Calculated properties

Within HISS + transition-state theory with r²SCAN prefactors, amorphous indium gallium zinc oxide (In:Ga:Zn = 1:4:1 in atomic ratio) with interstitial hydrogen (number of atoms: 174, sample index: 7) (remark: a learned potential made the glass; the activation energy is too high, to judge by measurements) is found to have a common logarithm of the pre-exponential diffusion constant D₀ in cm² s⁻¹, charge state +1, 100 to 400 °C of -1.7.

oxygen vacancy in amorphous In–Ga–O (In:Ga = 3:1) (number of atoms: 180, sample index: 5) was studied in HSE06 (relaxed in HSE06) + transition-state theory with r²SCAN prefactors (remark: a learned potential made the glass; not checked against measurements; corrected for the glass's own relaxation), where its common logarithm of the pre-exponential diffusion constant D₀ in cm² s⁻¹, charge state +2, 100 to 400 °C equals -1.3.

amorphous indium gallium zinc oxide (In:Ga:Zn = 3:1:1 in atomic ratio) with interstitial hydrogen (number of atoms: 168, sample index: 3) was studied in HISS + transition-state theory with r²SCAN prefactors (remark: a learned potential made the glass; the activation energy is too high, to judge by measurements; corrected for the glass's own relaxation), where its common logarithm of the pre-exponential diffusion constant D₀ in cm² s⁻¹, charge state +1, 100 to 400 °C equals -0.4.

interstitial H in amorphous In-Ga-Zn oxide (In:Ga:Zn = 3:1:2) (168-atom sample no. 7) was studied in DD-PBE0 + transition-state theory with r²SCAN prefactors (remark: a learned potential made the glass; the activation energy is too high, to judge by measurements), where its common logarithm of the pre-exponential diffusion constant D₀ in cm² s⁻¹, charge state +1, 100 to 400 °C equals -0.6.

Within DD-PBE0 + transition-state theory with r²SCAN prefactors, amorphous indium gallium zinc oxide (In:Ga:Zn = 5:1:6 in atomic ratio) with interstitial hydrogen (number of atoms: 162, sample index: 1) (remark: a learned potential made the glass; the activation energy is too high, to judge by measurements) is found to have a common logarithm of the pre-exponential diffusion constant D₀ in cm² s⁻¹, charge state +1, 100 to 400 °C of -0.9.

Within DD-PBE0 + transition-state theory with r²SCAN prefactors, interstitial H in amorphous In-Zn oxide (In:Zn = 1:3) (153-atom sample no. 4) (remark: a learned potential made the glass; the activation energy is too high, to judge by measurements) is found to have a common logarithm of the pre-exponential diffusion constant D₀ in cm² s⁻¹, charge state +1, 100 to 400 °C of -1.4.

Within HSE06 (relaxed in HSE06) + transition-state theory with r²SCAN prefactors, amorphous indium gallium zinc oxide (In:Ga:Zn = 5:1:3 in atomic ratio) with interstitial hydrogen (number of atoms: 168, sample index: 2) (remark: a learned potential made the glass; the activation energy is too high, to judge by measurements) is found to have a common logarithm of the pre-exponential diffusion constant D₀ in cm² s⁻¹, charge state +1, 100 to 400 °C of -0.6.